Simulation summary

When the reaction O-Si(nPr)Cl2* + H → O-Si(nPr)Cl* + HCl (ligand's removal by a hydrogen atom; following O-H* + Si(nPr)Cl3 → O-Si(nPr)Cl2* + HCl; the grafted Si is bonded to one O of the surface) on α-cristobalite SiO2(101) with 4.9 single silanols per nm² (1.63 nm² cell) is calculated with transition-state theory on ωB97M-V//r2SCAN+rVV10 with a CCSD(T) cluster correction (remark: not checked against measurements), the lg(r/s⁻¹) per free surface site, gas → TS, 1 Torr, 100 °C is -8.4, the lg(r/s⁻¹) per free surface site, gas → TS, 1 Torr, 200 °C is -5.4, the lg(r/s⁻¹) per free surface site, gas → TS, 1 Torr, 300 °C is -3.5 and the lg(r/s⁻¹) per free surface site, gas → TS, 1 Torr, 400 °C is -2.2.
When the reaction Si-H* + ZrCl4 → Si-ZrCl3* + HCl (ligand exchange on a hydrogen-ended surface) on silicon (111) surface with one Si–H bond per top-layer atom (1.15 nm² cell) is calculated with transition-state theory on HSE06-D3(BJ)//r2SCAN+rVV10 (remark: not checked against measurements), the log_10 r for barrier crossing from the gas phase (r in s⁻¹ per unoccupied site, p = 1 Torr, T = 100 °C) is -16.6, the log_10 r for barrier crossing from the gas phase (r in s⁻¹ per unoccupied site, p = 1 Torr, T = 200 °C) is -12.8, the log_10 r for barrier crossing from the gas phase (r in s⁻¹ per unoccupied site, p = 1 Torr, T = 300 °C) is -10.3, the log_10 r for barrier crossing from the gas phase (r in s⁻¹ per unoccupied site, p = 1 Torr, T = 400 °C) is -8.5, the base-10 logarithm of the forward reaction rate constant (s⁻¹) from the adsorbed complex at 100 °C is -12.6 and the base-10 logarithm of the forward reaction rate constant (s⁻¹) from the adsorbed complex at 200 °C is -7.3.
When the reaction Si2H6(g) → SiH3* + SiH3* (dissociative adsorption; SiH3 goes to the Ge atom and SiH3 to the Si atom) at the two atoms of one dimer (bare Ge and bare Si) on otherwise H-terminated Ge(001)-(2×1) (2.56 nm² cell) is calculated with transition-state theory on RPBE//r2SCAN+rVV10 (remark: r2SCAN+rVV10 missed its lab check on barriers), the lg(r/s⁻¹) per free surface site, gas → TS, 1 Torr, 300 °C is -5.5, the lg(r/s⁻¹) per free surface site, gas → TS, 1 Torr, 400 °C is -4.4 and the lg(r/s⁻¹) per free surface site, gas → TS, 1 Torr, 500 °C is -3.6.